First-principles data

NiAs-type MnSb in P63/mmc, +2% biaxial strain in the (0001) plane by r²SCAN => net magnetic moment μ 1.78 μB/atom [expt.: unstrained MnSb (NiAs type, P63/mmc): saturation moment per atom = 1.75 μB (extrapolated to 0 K)]